DFT results

cubic Ti₆PdSn [Pm3̄, #200] was studied in DFT-r2SCAN, where its stiffness coefficient c11 equals 227 GPa, its stiffness coefficient c12 equals 82.9 GPa and its stiffness coefficient c44 equals 54.5 GPa.
Within DFT-r2SCAN, monoclinic Ca₂ScRuO₆ [P2₁/c, #14] is found to have a stiffness coefficient c11 of 265 GPa, a stiffness coefficient c12 of 136 GPa, a stiffness coefficient c13 of 95.6 GPa, a stiffness coefficient c22 of 291 GPa, a stiffness coefficient c23 of 94.6 GPa and a stiffness coefficient c33 of 314 GPa.